| Formula | Space group | Case | Functional | Remark | Vertical photoionization energy (hole release from charge +2) [eV] |
|---|---|---|---|---|---|
| monoclinic HfO2 | P21/c | Ru on Hf's site, net spin 2 μB at charge +2 and 3 μB at charge +1 | HSE06 | a lower electronic state was found; the host also self-traps holes; such energies were too low in their lab check | 1.95 |